| Formula | Space group | Case | Method | Solution energy of Hf [eV] | Dissolution energy of hafnium at saturation [eV] | Hf impurity relaxation volume Ω_rel [Å3] |
|---|---|---|---|---|---|---|
| Zr3NbC4 | R-3m | dilute Hf impurity | r2SCAN meta-GGA | -2.25 | -0.06 | 2.7 |
| C49 ZrSi2 | - | dilute Hf impurity | r2SCAN meta-GGA | -1.68 | 0.03 | -1.4 |
| D03 Ta3W | - | dilute Hf impurity | r2SCAN meta-GGA | 0.40 | 0.47 | 6.0 |
| GaTi8N4 | I4/m | dilute Hf impurity | r2SCAN meta-GGA | -0.15 | 0.21 | 3.7 |
| tetragonal Nb4N3 | - | dilute Hf impurity | r2SCAN meta-GGA | -1.64 | 0.00 | 2.3 |